According to HSE06, rhombohedral Hf<sub>3</sub>C<sub>2</sub> (11-20) [No. 166] (4.9 Å film) has an average DOS within approximately ±0.2 eV of the Fermi level of 0.414 states/eV per atom.
According to HSE06, a neutral Mg vacancy in tetragonal Ca<sub>5</sub>Mg [No. 123] (24-atom cell) has an average DOS within approximately ±0.4 eV of the Fermi level of 0.852 states/eV per atom.